Calculated properties

alpha-LiAlO₂ (+1.6% uniaxial strain along [1-100]) was studied in rigid-ion Morse (force field), where its energy relative to the unstrained structure equals 2.152 meV/atom and its uniaxial stress (+ tensile, − compressive) equals 5.373 GPa.
IrPtNi₆Si₈ (Pm, monoclinic) (+1.2% biaxial strain in the (001) plane) was studied in GFN1-xTB (tight binding) (remark: doubtful: it relaxed to a cell whose proportions differ from the given one's by over 8%), where its energy relative to the unstrained structure equals 1.421 meV/atom and its average in-plane stress (tensile positive) equals 1.480 GPa.